DFT results

barium zincate (space group P3₁21, #152) was studied in DFT-PBEsol, where its hole mass (harmonic mean over directions) equals 2.335 m_e, its shear modulus (Hill average) equals 34.47 GPa, its Young's modulus (Hill average) equals 92.07 GPa, its elastic constant C11 equals 138.0 GPa, its elastic constant C12 equals 76.79 GPa and its elastic constant C13 equals 70.07 GPa.

Within PBEsol+D3(BJ), Cl_{S} in Sn₃S₂Se₄ (space group P3̄m1, #164) (1 in every 8 substituted) (remark: doubtful) is found to have a calculated widest gap near the Fermi level of 0.315 eV.

Within DD-r2SCANH, neutral V_{Si} in ordered Sn₀.₂₅Ge₀.₂₅Si₀.₅O₂ (space group P2/m, #10) (48-atom supercell) (remark: doubtful) is found to have a calculated widest gap near the Fermi level of 3.362 eV.

Within r2SCAN-L, α-tin (space group Fd3̄m, #227) is found to have a density of states within about 0.4 eV of the Fermi level of 0.068 states/eV per atom.

Within DFT-PBEsol, neutral Cu_{Mn} in L21 MnCu₂Al (32-atom host supercell, chemical potentials taken from the elemental phases) is found to have a formation energy of -0.01 eV.

Within rev-vdW-DF2, neutral V_{Pt} in Ru₃PtPd₂Si₃ (space group Pm, #6) (36-atom supercell) is found to have a density of states within about 0.4 eV of the Fermi level of 0.712 states/eV per atom.

Ge_{Ga} (site 1 of 3) in Ca₃Ga₅ (space group P2₁/m, #11) (1 in every 20 substituted) was studied in DFT-r2SCAN, where its density of states within about 0.4 eV of the Fermi level equals 0.264 states/eV per atom.

Within DFT-PBEsol, AgCu₂Al₄ (space group I4mm, #107) is found to have a lattice constant a of 2.779 Å, a lattice constant c of 26.47 Å, a density of 5.570 g/cm³, a mean distance to the nearest neighbour of 2.635 Å and a shortest distance between two atoms of 2.554 Å.